First-principles data

PET-OMat-S (machine-learned potential) predicts that a neutral Fe vacancy (site 2 of 4) in Fe11Co5 [P4/mmm] (32-atom cell, Fe-rich) has a ΔE<sub>f</sub> of 1.82 eV.